When Sb substituting for Pd in L12 PdCu3 (Pm-3m) (1 in 8) is calculated with r2SCAN+SOC, the density of states within about 0.4 eV of the Fermi level is 0.284 states/eV per atom. We ran DFT-PBEsol on ZrNb2C2 (Immm) and found that its lowest optical phonon at the zone centre (negative if imaginary) is 170.3 cm⁻¹. When the vanadium gallium boride V<sub>2</sub>GaB (R3m) is calculated with DFT-PBEsol, the density of states within about 0.4 eV of the Fermi level is 0.495 states/eV per atom. We ran optB88-vdW on the point defect Zn<sub>Pd</sub><sup>0</sup> (next to 8 Pd and 4 Zn) in palladium zinc arsenide Pd<sub>8</sub>Zn<sub>2</sub>As (Immm) (33-atom simulation cell, with respect to the elemental phases) (remark: doubtful: it includes the strain energy of another functional's geometry) and found that its defect formation energy is -0.77 eV. We ran DFT-HSE06 on the (100) surface of V3Ru5 (Pbam) (13.0 Å film) and found that its work function is 4.11 eV. We ran r2SCAN+rVV10 on the point defect Se<sub>Li</sub> in trigonal LiNbO<sub>3</sub> (substituted fraction x = 1/8) and found that its substitution energy is 7.57 eV. We ran DFT-r2SCAN on the (110) surface plane of intermetallic Sc<sub>2</sub>HfIn<sub>3</sub> (P4/mmm) (film thickness 6.7 Å) and found that its surface energy is 1.16 J/m2. We ran DFT-PBEsol on the (110) surface plane of silver zinc telluride AgZnTe<sub>2</sub> (I-42d) (film thickness 4.4 Å) and found that its surface energy is 0.33 J/m2. We ran MN15-L on Ge5Sb3 (Pm-3m) (remark: doubtful) and found that its density of states within about 0.4 eV of the Fermi level is 0.472 states/eV per atom. We ran SCAN+rVV10 on the (11-20) surface plane of lithium vanadium selenide LiVSe<sub>2</sub> (R3m) (film thickness 13.4 Å) and found that its ionization energy is 4.82 eV. When the (100) surface plane of intermetallic Mn<sub>2</sub>Pd<sub>6</sub>Ag (C2/m) (film thickness 8.2 Å) is calculated with r2SCAN+rVV10 (remark: not the ground state), the work function is 4.43 eV. We ran HISS on La<sub>2</sub>TaN<sub>3</sub>O (Immm) (remark: doubtful) and found that its mean electron mass is 0.30 m_e. When the point defect W<sub>Sc</sub> in NiAs-type ScTe (doped with 25% tungsten) is calculated with DFT-r2SCAN, the density of states within about 0.4 eV of the Fermi level is 0.732 states/eV per atom. When an atomically thin sheet of CoO<sub>8</sub>Cl<sub>2</sub> (R-3) (1 monolayer) is calculated with DFT-HSE06, the net moment is 0.27 μB/atom. We ran DFT-PBEsol on the (11-20) surface plane of Mg<sub>2</sub>Cd<sub>3</sub>SSe<sub>4</sub> (R3m) (film thickness 8.4 Å) and found that its ionization energy is 5.94 eV. When Ti6In2O (P-3m1) is calculated with DFT-PBEsol, the volume is 15.7 Å³/atom. When the point defect I<sub>S</sub> (next to 3 Cd and 1 Mn) in cadmium manganese sulfide Cd<sub>4</sub>MnS<sub>5</sub> (I-4) (substituted fraction x = 1/15) is calculated with DFT-r2SCAN (remark: doubtful: the moment doesn't fit the electron count, so bands are partly filled on this k-mesh), the computed widest gap near the Fermi level is 1.157 eV and the computed gap between filled and empty levels is 0.000 eV. When intermetallic Y<sub>2</sub>Cu<sub>2</sub>Ga (Cmmm) is calculated with PET-OMat-S (machine-learned potential), the energy of formation is -0.42 eV/atom. We ran EV93 on Zr4ZnGaC2 (P-6m2) and found that its density of states within about 0.2 eV of the Fermi level is 0.619 states/eV per atom. When the (10-11) surface plane of intermetallic Fe<sub>3</sub>Al (P6<sub>3</sub>/mmc) (film thickness 9.0 Å) is calculated with MEAM (force field), the surface energy is 2.19 J/m2. When HfMoCN (P31m) is calculated with DFT-r2SCAN, the density of states within about 0.4 eV of the Fermi level is 0.413 states/eV per atom. We ran DFT-r2SCAN on CaMg2CdTe3Se (Immm) and found that its volume is 27.1 Å³/atom. We ran MS-PBEl on the (110) surface plane of intermetallic MgWRh<sub>2</sub> (P4/mmm) (film thickness 6.1 Å) and found that its work function is 4.34 eV. We ran DFT-PBEsol on the (110) surface plane of intermetallic MnNi<sub>2</sub>Zn (Fm-3m) (film thickness 4.0 Å) and found that its net moment is 1.14 μB/atom.